DFT results

1. Na3BN2 [P21/c]: r2SCAN+rVV10 elongation of the equilibrium crystal shape 1.1, particle flatness (Wulff model) 1.096, fractional area of the dominant set of symmetry-equivalent faces on the Wulff polyhedron 30 %, area-weighted mean surface energy from the Wulff construction 0.69 J/m^2, E$_{form}$ (5 nm NP) -0.593 eV/atom, sphericity of the Wulff shape 0.93
2. ThZr5N5 [C2/m]: r2SCAN meta-GGA elongation of the equilibrium crystal shape 1.02, particle flatness (Wulff model) 1.037, fractional area of the dominant set of symmetry-equivalent faces on the Wulff polyhedron 33 %, area-weighted mean surface energy from the Wulff construction 1.46 J/m^2, E$_{form}$ (5 nm NP) -1.475 eV/atom, sphericity of the Wulff shape 0.83
3. Heusler Co$_{2}$TaGa: r2SCAN meta-GGA elongation of the equilibrium crystal shape 1, particle flatness (Wulff model) 1, area-weighted mean surface energy from the Wulff construction 2.687 J/m^2, E$_{form}$ (5 nm NP) -0.095 eV/atom, sphericity of the Wulff shape 0.95
4. Fe2 O5 Sr3 [No. 71]: r2SCAN+rVV10 elongation of the equilibrium crystal shape 1.02, particle flatness (Wulff model) 1.15, fractional area of the dominant set of symmetry-equivalent faces on the Wulff polyhedron 34 %, area-weighted mean surface energy from the Wulff construction 1.035 J/m^2, E$_{form}$ (5 nm NP) -2.323 eV/atom, sphericity of the Wulff shape 0.89
5. Cr1 Cu1 Hf1 Se4 [No. 74]: r2SCAN meta-GGA elongation of the equilibrium crystal shape 1.04, particle flatness (Wulff model) 1.19, fractional area of the dominant set of symmetry-equivalent faces on the Wulff polyhedron 45 %, area-weighted mean surface energy from the Wulff construction 0.58 J/m^2, E$_{form}$ (5 nm NP) -0.911 eV/atom, sphericity of the Wulff shape 0.89
6. Al3 Fe8 [No. 166]: r2SCAN meta-GGA elongation of the equilibrium crystal shape 1, particle flatness (Wulff model) 1, area-weighted mean surface energy from the Wulff construction 2.199 J/m^2, E$_{form}$ (5 nm NP) 0.035 eV/atom, sphericity of the Wulff shape 0.96
7. alpha″-Cd3As2 [P42/nmc]: r2SCAN+rVV10 elongation of the equilibrium crystal shape 1.01, particle flatness (Wulff model) 1, fractional area of the dominant set of symmetry-equivalent faces on the Wulff polyhedron 89 %, area-weighted mean surface energy from the Wulff construction 0.489 J/m^2, E$_{form}$ (5 nm NP) -0.045 eV/atom, sphericity of the Wulff shape 0.88
8. NbMo2B4 [Immm]: r2SCAN meta-GGA elongation of the equilibrium crystal shape 1.06, particle flatness (Wulff model) 1.07, fractional area of the dominant set of symmetry-equivalent faces on the Wulff polyhedron 64 %, area-weighted mean surface energy from the Wulff construction 2.47 J/m^2, E$_{form}$ (5 nm NP) -0.418 eV/atom, sphericity of the Wulff shape 0.90
9. Li1 O8 Ti4 [No. 8]: r2SCAN meta-GGA elongation of the equilibrium crystal shape 1.19, particle flatness (Wulff model) 1.033, fractional area of the dominant set of symmetry-equivalent faces on the Wulff polyhedron 38 %, area-weighted mean surface energy from the Wulff construction 0.83 J/m^2, E$_{form}$ (5 nm NP) -3.094 eV/atom, sphericity of the Wulff shape 0.87
10. B2 Hf1 Ta1 [No. 38]: r2SCAN+rVV10 elongation of the equilibrium crystal shape 1.1, particle flatness (Wulff model) 1.05, fractional area of the dominant set of symmetry-equivalent faces on the Wulff polyhedron 38 %, area-weighted mean surface energy from the Wulff construction 3.432 J/m^2, E$_{form}$ (5 nm NP) -0.529 eV/atom, sphericity of the Wulff shape 0.95
11. Co6 Mg1 P4 [No. 187]: r2SCAN meta-GGA elongation of the equilibrium crystal shape 1, particle flatness (Wulff model) 1.139, area-weighted mean surface energy from the Wulff construction 1.73 J/m^2, E$_{form}$ (5 nm NP) -0.384 eV/atom, sphericity of the Wulff shape 0.94
12. Ti6Ni16Si7 [Fm-3m]: r2SCAN meta-GGA elongation of the equilibrium crystal shape 1, particle flatness (Wulff model) 1, fractional area of the dominant set of symmetry-equivalent faces on the Wulff polyhedron 54 %, area-weighted mean surface energy from the Wulff construction 2.438 J/m^2, E$_{form}$ (5 nm NP) -0.501 eV/atom, sphericity of the Wulff shape 0.97